How well do first-principles methods describe Ti4Ni4Si7 (I4/mmm)?

Lattice constant a: expt.: 12.523 Å (Zr4Co4Ge7 type, neutron powder diffraction); 12.575 Å (Co4Zr4Ge7 type) | calculated: PBE 12.57 Å
Lattice constant c: expt.: 4.934 Å (Zr4Co4Ge7 type, neutron powder diffraction); 4.945 Å (Co4Zr4Ge7 type) | calculated: PBE 4.949 Å